Calculated properties

At the HSE06 level, YbAgSe2 in P212121 shows a theoretical band gap Eg of 0.74 eV.